Calculated properties

With transition-state theory on r2SCAN+rVV10, we obtain for trihydrido(trimethylamine)aluminium adsorbed on methylated amorphous SiO<sub>2</sub> with 2.8 Si-CH<sub>3</sub>/nm² and 1.4 OH/nm² (model of SiOCH) (A = 1.45 nm² per cell) (remark: not checked against measurements; one patch of a glass that a learned potential made; the slab may have a lower form) a Arrhenius activation energy of molecular desorption (250 °C) of 0.66 eV, a log10 of the prefactor of molecular desorption in s⁻¹ (250 °C) of 16.5, a log10 of the rate constant of molecular desorption in s⁻¹ (150 °C) of 8.6, a log10 of the rate constant of molecular desorption in s⁻¹ (250 °C) of 10.1, a log10 of the rate constant of molecular desorption in s⁻¹ (350 °C) of 11.1 and a log10 of the rate constant of molecular desorption in s⁻¹ (450 °C) of 11.8.
Calculations on H2 adsorbed on amorphous Si3N4 with 4.3 NH2 and 4.3 NH per nm², carrying the product of Mo(CO)6 → Mo(CO)5* + CO (1.16 nm² cell) with transition-state theory on r2SCAN+rVV10 (remark: not checked against measurements; one patch of a glass that a learned potential made; the slab has a lower form) yield a Arrhenius activation energy of molecular desorption (250 °C) of 0.00 eV, a log10 of the prefactor of molecular desorption in s⁻¹ (250 °C) of 12.8, a log10 of the rate constant of molecular desorption in s⁻¹ (150 °C) of 12.8, a log10 of the rate constant of molecular desorption in s⁻¹ (250 °C) of 12.8, a log10 of the rate constant of molecular desorption in s⁻¹ (350 °C) of 12.8 and a log10 of the rate constant of molecular desorption in s⁻¹ (450 °C) of 12.8.
Calculations on MoO2Cl2 adsorbed on a full inhibitor layer of (diethylamino)trimethylsilane (bound by SiMe3(NEt2) → C4H10N* + SiC3H9*; 1.3 per nm²), less one molecule per cell, on clean Mo(110) surface (A = 1.54 nm² per cell) with transition-state theory on rev-vdW-DF2//r2SCAN+rVV10 (remark: not checked against measurements; with estimated vibrations) yield a Arrhenius activation energy of molecular desorption (400 °C) of 4.22 eV, a log10 of the rate constant of molecular desorption in s⁻¹ (250 °C) of -22.6, a log10 of the rate constant of molecular desorption in s⁻¹ (400 °C) of -13.4 and a log10 of the rate constant of molecular desorption in s⁻¹ (550 °C) of -7.7.
Calculations on bis(cyclopentadienyl)dimethylhafnium adsorbed on a full inhibitor layer of acetic acid (bound by AcOH + OH* → C2H3O2* + H2O; 6.7 per nm²) on a-HfO<sub>2</sub> with an OH site density of 6.7 sites/nm² (A = 1.19 nm² per cell) with transition-state theory on optB88-vdW//r2SCAN+rVV10 (remark: not checked against measurements; one patch of a glass that a learned potential made; with estimated vibrations) yield a Arrhenius activation energy of molecular desorption (250 °C) of 0.90 eV, a log10 of the rate constant of molecular desorption in s⁻¹ (150 °C) of 7.0, a log10 of the rate constant of molecular desorption in s⁻¹ (250 °C) of 9.1 and a log10 of the rate constant of molecular desorption in s⁻¹ (350 °C) of 10.5.
With transition-state theory on optB88-vdW//r2SCAN+rVV10, we obtain for 1,3-diisopropylimidazol-2-ylidene adsorbed on clean W(110) surface (A = 1.13 nm² per cell) (remark: not checked against measurements) a Arrhenius activation energy of molecular desorption (250 °C) of 3.39 eV, a log10 of the rate constant of molecular desorption in s⁻¹ (150 °C) of -20.4, a log10 of the rate constant of molecular desorption in s⁻¹ (250 °C) of -12.7, a log10 of the rate constant of molecular desorption in s⁻¹ (350 °C) of -7.4 and a log10 of the rate constant of molecular desorption in s⁻¹ (450 °C) of -3.7.
With transition-state theory on HSE06-D3(BJ)//r2SCAN+rVV10, we obtain for 1,2,4-triazole adsorbed on a-Al<sub>2</sub>O<sub>3</sub> with an OH site density of 7.2 sites/nm² (A = 1.11 nm² per cell) (remark: not checked against measurements; includes a surface proton's move; one patch of a glass that a learned potential made; the slab has a lower form) a Arrhenius activation energy of molecular desorption (250 °C) of 1.46 eV, a log10 of the rate constant of molecular desorption in s⁻¹ (150 °C) of 0.5, a log10 of the rate constant of molecular desorption in s⁻¹ (250 °C) of 3.8, a log10 of the rate constant of molecular desorption in s⁻¹ (350 °C) of 6.1 and a log10 of the rate constant of molecular desorption in s⁻¹ (450 °C) of 7.7.
Calculations on MoOF4 adsorbed on TiN(111) covered by a complete O layer continuing the N sublattice, with H on one third of the O atoms (A = 0.93 nm² per cell) with transition-state theory on rev-vdW-DF2//r2SCAN+rVV10 (remark: not checked against measurements; crowded by its periodic images; the adsorbed molecule is an ion) yield a Arrhenius activation energy of molecular desorption (250 °C) of 1.32 eV, a log10 of the rate constant of molecular desorption in s⁻¹ (150 °C) of 1.4, a log10 of the rate constant of molecular desorption in s⁻¹ (250 °C) of 4.4, a log10 of the rate constant of molecular desorption in s⁻¹ (350 °C) of 6.5 and a log10 of the rate constant of molecular desorption in s⁻¹ (450 °C) of 7.9.
Calculations on HfCl4 adsorbed on a full inhibitor layer of methanethiol (bound by MeSH → CH3S* + ½ H2; 6.3 per nm²), less one molecule per cell, on bare Ru(0001) (1.57 nm² cell) with transition-state theory on optB88-vdW//r2SCAN+rVV10 (remark: not checked against measurements; with estimated vibrations) yield a Arrhenius activation energy of molecular desorption (250 °C) of 1.49 eV, a log10 of the rate constant of molecular desorption in s⁻¹ (150 °C) of -0.2, a log10 of the rate constant of molecular desorption in s⁻¹ (250 °C) of 3.2 and a log10 of the rate constant of molecular desorption in s⁻¹ (350 °C) of 5.5.
Calculations on H2O adsorbed on a full inhibitor layer of acetylacetone (enol) (bound by Hacac + OH* → C5H7O2* + H2O; 2.8 per nm²) on Cu<sub>2</sub>O(100) model of the Cu native oxide, with 5.6 bridging OH sites per nm² (A = 1.43 nm² per cell) with transition-state theory on r2SCAN+rVV10 (remark: this method missed its lab check on layers' densities and losses) yield a Arrhenius activation energy of molecular desorption (250 °C) of 0.44 eV, a log10 of the prefactor of molecular desorption in s⁻¹ (250 °C) of 16.3, a log10 of the rate constant of molecular desorption in s⁻¹ (150 °C) of 11.1, a log10 of the rate constant of molecular desorption in s⁻¹ (250 °C) of 12.1 and a log10 of the rate constant of molecular desorption in s⁻¹ (350 °C) of 12.8.
Calculations on (cyclopentadienyl)tris(dimethylamido)hafnium adsorbed on a full inhibitor layer of 1,2,4-triazole (bound by triazole → C2H2N3* + ½ H2; 5.4 per nm²) on clean Cu(111) surface (A = 1.48 nm² per cell) with transition-state theory on optB88-vdW//r2SCAN+rVV10 (remark: not checked against measurements; with estimated vibrations) yield a Arrhenius activation energy of molecular desorption (250 °C) of 1.61 eV, a log10 of the rate constant of molecular desorption in s⁻¹ (150 °C) of 0.2, a log10 of the rate constant of molecular desorption in s⁻¹ (250 °C) of 3.9 and a log10 of the rate constant of molecular desorption in s⁻¹ (350 °C) of 6.4.
Calculations on methoxo(methyl)bis(methylcyclopentadienyl)hafnium adsorbed on amorphous MoO<sub>3</sub> with an OH density of 4.1 nm⁻², as a model of native Mo oxide (A = 1.46 nm² per cell) with transition-state theory on HSE06-D3(BJ)//r2SCAN+rVV10 (remark: not checked against measurements; a lower, reacted state exists; an electron probably moves on adsorption; one patch of a glass that a learned potential made) yield a Arrhenius activation energy of molecular desorption (250 °C) of 0.82 eV, a log10 of the rate constant of molecular desorption in s⁻¹ (150 °C) of 9.3, a log10 of the rate constant of molecular desorption in s⁻¹ (250 °C) of 11.2 and a log10 of the rate constant of molecular desorption in s⁻¹ (350 °C) of 12.5.